Simulation summary

HSE06 predicts that Ga2Zn4La [Cmmm] has a Debye temperature from elastic wave velocities of 307.9 K.
PBEsol predicts that Ga3AlAsBi3 [Pmm2] has a Debye temperature from elastic wave velocities of 204.0 K.
HSE06 predicts that InPS2Se2 [P1] has a Debye temperature from elastic wave velocities of 193.6 K.
PBEsol predicts that Ta5Nb4 [Fmmm] has a Debye temperature from elastic wave velocities of 263.4 K.
PBEsol gives HgMn2S2Te [Imm2] (remark: not the ground state) a Debye temperature from elastic wave velocities of 180.1 K.
AM05 gives TlLaSeTe [R3m] a Debye temperature from elastic wave velocities of 171.9 K.
PBEsol predicts that Co3Re [P6_3/mmc] (at the lattice parameters of ReIr3) has a Debye temperature from elastic wave velocities of 318.8 K.
PBEsol predicts that Fe3Pt4Co [I4/mmm] (remark: not the ground state; doubtful) has a Debye temperature from elastic wave velocities of 378.2 K.